First-principles data

formula  symmetry  method  remark  highest zone-center phonon [cm-1]
MnWF6  R-3  PET-OMat-S (machine-learned potential)  without LO-TO splitting  582